Simulation summary

Ru4FeAl3 in P4/mmm by PBEsol -> net moment 0.00 μB/atom
Fe4IrCd5 in P4/mmm by MS-B86bl -> net moment 1.09 μB/atom